{"formula": "WPt2Co", "sg": "Cmcm", "case": "at 4 GPa", "xc": "PET-OMat-S (machine-learned potential)", "volume [Å³/atom]": 14}
{"formula": "orthorhombic intermetallic Pd3Zn", "sg": "Cmmm, no. 65", "xc": "TM", "volume [Å³/atom]": 14}